Simulation summary

Within r²SCAN+rVV10, 1,3-cyclohexadiene adsorbed on α-cristobalite SiO2(101) with 4.9 single silanols per nm² (coverage 0.61 per nm², intact) is found to have a shortest nonbonded C···H distance between adsorbate C and surface H of 2.16 angstrom.
F on O's site in amorphous InGaZnO4 of low density (4.75 g/cm³) (at an O site originally bonded to Zn at 2.06 Å, In at 2.07 Å, In at 2.09 Å) was studied in DD-PBE0 (remark: a learned potential made the glass; not checked against measurements; one site in one model), where its (+/−) charge transition level below the CBM equals 0.65 eV.
Within CCSD(T)//ωB97X-D3(BJ), the gas-phase dissociative ionization e⁻ + Hf(OH)4 → Hf(OH)3⁺ + OH + 2 e⁻ (remark: not checked against measurements) is found to have a thermodynamic threshold energy at 0 K of 12.10 eV.
The reaction [C4H9S]* + MoO2(acac)2 → acac* + [C4H9S]MoO2(acac) (MoO2(acac)2 = bis(acetylacetonato)dioxomolybdenum) at a full inhibitor layer of butanethiol (bound by BuSH → C4H9S* + ½ H2; 5.9 per nm²), less one molecule per cell, on bare Mo(110) (1.54 nm² cell) was studied in optB88-vdW//r²SCAN+rVV10 (remark: not checked against measurements; the separated products may be too high), where its reaction energy from the separated reactants to the separated products equals 1.29 eV.
Within DFT-r2SCAN, an extra Li atom in organosilicate glass (SiCOH) with two methyl groups to three Si (Fermi level at mid-gap) (remark: not checked against measurements; the glass is a bond-switching model) is found to have a lowest-energy charge state of 1 e.
Within DFT-r2SCAN, wurtzite-structure Al0.67Sc0.33N with 8.33% of its cation sites occupied by La ((0001) film at 0% biaxial strain, one quasi-random Al28Sc16La4N48 cell, uniform polarization reversal through the layered hexagonal structure) (remark: not checked against measurements) is found to have a transition-state energy for polarization switching, relative to the initial polar state of 312.2 meV per formula unit, a ΔE between final and initial polarization states, E_final − E_initial, with dopants kept on their original sites of 10.6 meV per formula unit and a ferroelectric polarization P_s along c, half of the total reversal 2P_s of 104.8 μC/cm².
Within r²SCAN+rVV10//rev-vdW-DF2, adsorbed SiI4 on Si-terminated tetragonal WSi2(112) (remark: the same calculation in rev-vdW-DF2 missed its lab check; a pose with a barely broken bond is lower; some starts fell apart, so it may be short-lived) is found to have an energy of adsorption (negative = exothermic) of -0.79 eV and an E_f [HI(g)/SiH4(g)/H2(g) reference] of -3.54 eV.
Within ωB97M-V/C-PCM//B3LYP-D4, the aqueous cleavage of the Si-H bond of Si(BH3⁻)(SiH3)(OH)-H (a cluster model of silicon with boron) by HF2⁻ (3 further explicit waters, etchant at 1 mol/L, direct path with no adduct) (remark: this method missed its lab check; the change with temperature is unreliable; continuum solvation is poor at so high a charge) is found to have a log10 of the reaction rate per bond in 1/s from the Eyring equation at 80 °C with 1 M etchant of -3.9.
Within RPBE//rev-vdW-DF2, dissociation of adsorbed Al(Me-amd)(CH3)2 into adsorbed Al(CH3)2 and adsorbed Me-amd on the Al/Ni-terminated (110) surface of NiAl (Me-amd: N,N'-dimethylacetamidinate) (remark: this method puts whole depositions too far uphill) is found to have a reaction energy with each species adsorbed separately of -0.17 eV.
The reaction OH* + BuSH → SBu* + H2O (BuSH = butanethiol) on hydroxylated rutile SnO2(110), with 4.7 terminal OH and 4.7 bridging OH per nm² (1.29 nm² cell, gas at 10 Pa) was studied in transition-state theory on HSE06-D3(BJ)//r²SCAN+rVV10 (remark: r2SCAN+rVV10 missed its lab check on sticking probabilities; sensitive to the slab's thickness), where its base-10 logarithm of the per-site net rate in s⁻¹ at 150 °C, assuming no competing reactions equals -9.2, its base-10 logarithm of the per-site net rate in s⁻¹ at 250 °C, assuming no competing reactions equals -7.8, its base-10 logarithm of the per-site net rate in s⁻¹ at 350 °C, assuming no competing reactions equals -6.8 and its base-10 logarithm of the per-site net rate in s⁻¹ at 450 °C, assuming no competing reactions equals -6.1.
an isolated Co⁰–Hf⁰ atom pair (lowest electronic state found, relative to the separate atoms) was studied in scalar-relativistic PBE0 (remark: not checked against measurements; lacks spin-orbit coupling, which matters here), where its pair potential V(r) at r = 1 Å equals 122.2 eV, its pair potential V(r) at r = 1.1 Å equals 71.01 eV, its pair potential V(r) at r = 1.2 Å equals 40.56 eV, its pair potential V(r) at r = 1.3 Å equals 22.31 eV, its pair potential V(r) at r = 1.4 Å equals 11.47 eV and its pair potential V(r) at r = 1.5 Å equals 5.219 eV.
wurtzite AlN with Mg on 25% of the cation sites and Si on 25% of the cation sites (stress-free, one quasi-random Al24Mg12Si12N48 cell, single domain) was studied in DFT-r2SCAN (remark: the same calculation in r2SCAN+rVV10 missed its lab check), where its piezoelectric strain coefficient d33 equals 5.7 pm/V, its piezoelectric strain coefficient d31 equals -2.3 pm/V, its piezoelectric strain coefficient d15 equals -2.4 pm/V and its film piezoelectric modulus d33,f under substrate clamping, along c equals 4.25 pm/V.